Q: What does PBE0-D3(BJ)//ωB97X-D3(BJ) give for the gas-phase ion-pair formation e⁻ + Mo(O)EtCl → MoOCl⁻ + C2H5⁺ + e⁻ (remark: not checked against measurements; a ground state's spin is unsure)?
A: The reaction threshold energy from thermochemistry at 0 K is 9.36 eV.

Q: What does B2GP-PLYP-D3(BJ)//ωB97X-D3(BJ) give for the gas-phase dissociative electron attachment e⁻ + SiH3(nBu) → SiH2(nBu)⁻ + H (remark: not checked against measurements)?
A: The reaction threshold energy from thermochemistry at 0 K is 2.73 eV.

Task: estimate the ωB97M-V//ωB97X-D3(BJ) result for H-atom loss on electron ionization of gaseous CHCl (products: CCl⁺ + H + 2 e⁻) (remark: a ground state's spin is unsure).
Answer: reaction threshold energy from thermochemistry at 0 K 12.16 eV

Task: estimate the ωB97M-V//ωB97X-D3(BJ) result for the gas-phase ion-pair formation e⁻ + SO(OH)2 → SO2(OH)⁺ + H⁻ + e⁻ (parent molecule: sulfurous acid) (remark: not checked against measurements).
Answer: reaction threshold energy from thermochemistry at 0 K 12.59 eV